r²SCAN run on PuGa3 [P63/mmc] finished: calculated band gap with spin-orbit coupling = 0.00 eV [experimental value: band gap 0 eV (hexagonal, Ni3Sn type, a metal, no gap)]
r²SCAN run on Y3Ag3Au2 [P-62m] finished: calculated band gap with spin-orbit coupling = 0.00 eV
r²SCAN run on ScCu6O8I [Fm-3m] finished: calculated band gap with spin-orbit coupling = 0.00 eV
r2SCAN+U run on Pu3Ce4O12 [P-1] finished: calculated band gap with spin-orbit coupling = 0.00 eV
r²SCAN run on Zn5Ir2Ni [I4/mmm] finished: calculated band gap with spin-orbit coupling = 0.00 eV
r²SCAN run on AlZnCu2Pt2Ti2 [P-4m2] finished: calculated band gap with spin-orbit coupling = 0.00 eV
r²SCAN run on In3Cu8Hf [R3m] finished: calculated band gap with spin-orbit coupling = 0.00 eV
r2SCAN+U run on MoAmO4 [C2/c] finished: calculated band gap with spin-orbit coupling = 0.00 eV
r2SCAN+rVV10 run on Sr2InPbP [P21/m] finished: calculated band gap with spin-orbit coupling = 0.00 eV
r²SCAN run on AuRh2Ca6 [Immm] finished: calculated band gap with spin-orbit coupling = 0.00 eV
r²SCAN run on PtBa2O4 [I4/mmm] finished: calculated band gap with spin-orbit coupling = 0.00 eV
r²SCAN run on HfCo4Rh [F-43m] finished: calculated band gap with spin-orbit coupling = 0.00 eV